trigonal NiCu2(10-10) surface (space group P-3m1), 10.8 Å thick layer / HSE12s / work function: 4.42 eV
tetragonal Hf2PdGe2(100) surface (space group P4/mbm), 6.5 Å thick layer / optB88-vdW / work function: 3.88 eV
AuAg6Zn2, (110)-oriented film, thickness ≈ 11 Å, indices referred to the ordered cell, Cu substituted for the outermost Ag / HSE06 (remark: doubtful: the cells may differ in a second way, such as a distortion that only some of them made, so their differences needn't come from the stated change) / work function: 4.42 eV
Co2AgCu (space group R-3m), (11-20) surface, 5.2 Å film / r2SCAN / work function: 4.26 eV
SrCa5Zn4 (space group P4/mmm), (110) surface, 10.4 Å film / r2SCAN / work function: 2.93 eV
orthorhombic Sc2NiAs(010) surface (space group Amm2), 7.3 Å thick layer / r2SCAN+rVV10 / work function: 3.70 eV
rhombohedral Ti3Mo2(0001) surface (space group R-3m), 9.1 Å thick layer / HSE12s / work function: 3.59 eV
TiMo2 (space group P-3m1), (11-20) surface, 8.8 Å film / LDA / work function: 4.80 eV
monoclinic W4MoSi10(100) surface (space group C2/m), 8.3 Å thick layer / SCAN+rVV10 / work function: 4.58 eV
tetragonal Nb2Ir2In(100) surface (space group P4/mbm), 11.5 Å thick layer / r2SCAN+D3(BJ)+SOC / work function: 4.22 eV
tetragonal Zr4NS(100) surface (space group I41md), 7.9 Å thick layer / HISS / work function: 3.22 eV
orthorhombic TiIr(010) surface (space group Cmcm), 12.2 Å thick layer / WC / work function: 4.36 eV
SrCuZnGe2, (100)-oriented film, film thickness ~9 Å, plane indexed on the ordered lattice / mBEEF / work function: 3.96 eV
Ru2Co5 (space group R-3m), (10-11) surface, 11.0 Å film / AM05 / work function: 4.30 eV
Ca2PdH4 (space group I4/mmm), (100) surface, 5.3 Å film / HSE06 (remark: doubtful) / work function: 3.44 eV
FeRh2Co (space group I-4m2), (100) surface, 7.3 Å film / r2SCAN (remark: doubtful) / work function: 4.54 eV
rhombohedral SrMg2Cu2Sn2(11-20) surface (space group R-3m), 11.2 Å thick layer / HSE06 / work function: 3.94 eV
tetragonal Ta5Rh4Pd(110) surface (space group P4/mmm), 8.0 Å thick layer / HSE06 / work function: 4.36 eV
tetragonal BaMgGaSn2(100) surface (space group I-4m2), 4.7 Å thick layer / PBEsol / work function: 3.29 eV
tetragonal IrPt3(100) surface (space group P4/nmm), 4.1 Å thick layer / HSE06 / work function: 5.05 eV
CoPt2Ni (space group R-3m), (11-20) surface, 8.0 Å film / r2SCAN / work function: 4.73 eV
TiSe2 (titanium diselenide), 2D sheet / BEEF-vdW / work function: 5.59 eV
Y3Sc2 (space group C2/c), (001) surface, 4.1 Å film / PBEsol / work function: 3.16 eV
MgHfSn2 (space group R-3m), (10-10) surface, 5.7 Å film / optB86b-vdW / work function: 3.96 eV